Computed values

[r2SCAN on r2SCAN+rVV10 geometries] OH-terminated α-cristobalite SiO2(101) bearing 4.9 single Si–OH groups per square nanometer, surface O atom (bonded to H and Si, and to Hf of the adsorbate; 0.2 Å below the adsorbate-free surface's top heavy atom) beside the adsorbed product of the step Ga-O-H* + HfCl4 → Ga-O-HfCl3* + HCl (earlier: GaMe3 binds at O-H and loses Me as CH4, then H2O replaces the grafted group's Me with OH, releasing CH4 (twice)), areal coverage of 0.61 per square nanometer (remark: the product may have lower forms): ground-state Bader charge of O = -1.55 e, Bader charge of O with the core hole (hole charge included) = -0.95 e
[r2SCAN+rVV10 on rescaled rev-vdW-DF2 geometries] single B-for-Mo substitution 0.1 Å deep in the Mo/Si-terminated (110) slab of tetragonal MoSi2, off-site relaxation of B (remark: the same calculation in rev-vdW-DF2 missed its lab check on pure metals; reference state: metastable, as the impurity lies lower away from the site): energy of segregation from the corresponding site 4.6 Å deep to this site (negative if favorable) = -3.09 eV
[HSE06] wurtzite AlN (P63mc), Si on N's site, charge +1, spin 1, about Cs symmetry, nucleus: N with 4 Al at 1.88 to 1.91 Å, 3.25 Å from the atom with the most spin: principal component of A(¹⁴N) with the smallest absolute value = 2.53 MHz, ¹⁴N principal hyperfine coupling constant (middle by magnitude) = 2.56 MHz, largest-magnitude principal component of the nitrogen-14 hyperfine interaction = 5.83 MHz, core-polarization contribution to the ¹⁴N isotropic hyperfine coupling constant = -0.98 MHz
[HSE06] V_O near the a-SiO2/a-InGaZnO4 interface, model 2, 5.7 Å from interface 1 on the amorphous SiO2 side (remark: one site in one model; this method missed its lab check): +2/0 CTL referenced to the VBM of amorphous InGaZnO4 = 1.64 eV
[CCSD(T)//ωB97X-D3(BJ)] the gas-phase dissociative ionization e⁻ + NbO(NH2)2 → NbO(NH2)⁺ + NH2 + 2 e⁻ (remark: not checked against measurements; some of this molecule's thresholds have a large triples correction): 0 K thermochemical threshold energy = 11.38 eV
[r2SCAN-D4//ωB97X-D3(BJ)] electron-induced ion-pair dissociation of gaseous CF3NO into NO⁺ and CF3⁻, parent molecule: trifluoronitrosomethane (remark: not checked against measurements): 0 K thermochemical threshold energy = 9.57 eV
[LAK + Boltzmann transport with a constant mean free path] LuOs2 (P63/mmc), r2SCAN structure (remark: the same calculation in r2SCAN missed its lab check; a component's sign depends on the scattering that is assumed; so anisotropic that a polycrystal's value can lie far from the mean): ordinary Hall coefficient for B ∥ a and ω_cτ ≪ 1 at 295 K (R_H < 0 for electrons) = 0.862 ×10⁻¹⁰ m³/C, ordinary Hall coefficient R_0 in the low-field limit (T = 295 K, H ∥ c, negative for electrons) = 3.29 ×10⁻¹⁰ m³/C, direction-averaged ordinary low-field Hall coefficient R_H at 295 K (negative for electrons) = 1.67 ×10⁻¹⁰ m³/C
[rev-vdW-DF2] reaction MoCp2Cl2* + O* → MoCpCl2* + cyclo[CH(O)CHCHCHCH]* on Mo(110) (remark: this method missed its lab check; the barrier may be far too high, as the path may not begin at the reactant's lowest pose; only an estimate, as no saddle converged; further bonds break past the saddle): activation energy relative to the separately adsorbed reactants = 1.05 eV